First-principles data

r²SCAN+rVV10 predicts that the Vac_F[0] defect in sodium strontium copper fluoride NaSrCuF6 (#149) (27-atom cell) has a net spin magnetization integrated over the cell of 5 Bohr magnetons and a highest spin moment of any atom of 1.240 Bohr magnetons.
PBE0 predicts that ordered CsRbTe0.5S0.5Se2 (#8) (remark: doubtful: it includes the strain energy of another functional's geometry) has a mixing energy relative to Rb4TeSSe4 and Cs4TeSSe4 in the Cm structure of 4.202 meV per atom.
DFT (r2SCAN) predicts that Mg substituting for Ca in SrCa2Pt9 (C2/m) (1 in 6) has a ΔE_sub of 1.37 eV.
DFT (LDA) predicts that the (1 0 0) surface plane of Ca4Sb2N (#139) (4.7 Å film) (remark: doubtful: it includes the strain energy of another functional's geometry) has an E_surf of 0.80 J/m2.
DFT-PBEsol gives V substituting for Cu in Cu2ZnSnSe4 (I-42m) (1 in 8) (remark: doubtful: the moment doesn't fit the electron count, so bands are partly filled on this k-mesh) a calculated E_gap (HOMO-LUMO) of 0.000 eV.
HISS gives the vanadium germanide V5Ge (#65) a mean density of states in a window of roughly ±0.2 eV centred on EF of 0.472 states/eV per atom.
PBEsol+DMFT predicts that the Mn_Pt[0] defect (site 1 of 4) in La-Mn-Pt compound La2MnPt9 (#123) (24-atom cell) has a maximum dynamically screened moment of a d shell in the paramagnetic state of 4.032 Bohr magnetons and an instantaneous d-shell moment (maximum over sites) of 4.122 Bohr magnetons.
HSE12s predicts that a (100) film of La-Pd compound La3Pd (about 7 Å thick) has a work function φ of 2.89 eV.
DFT (LDA) predicts that the (1 0 0) surface plane of ordered Ge0.4Si0.6 (#15) (8.7 Å film, hydrogen-capped) (remark: doubtful: it includes the strain energy of another functional's geometry) has an excess energy per unit surface area vs. the bulk and free H2 molecules of 0.127 J/m2.
hybrid DFT (HSE06) predicts that the (0001) surface plane of Au-Sn compound Au2Sn3 (#194) (6.6 Å film) has a work function φ of 4.01 eV.
MS-PBEl gives Cu3AsS3Se (Cm) a mean density of states in a window of roughly ±0.4 eV centred on EF of 0.227 states/eV per atom.
N12 predicts that the Bi_Si defect in lanthanum indium silicide La2InSi2 (#127) (1 in 12) has a mean density of states in a window of roughly ±0.4 eV centred on EF of 0.527 states/eV per atom.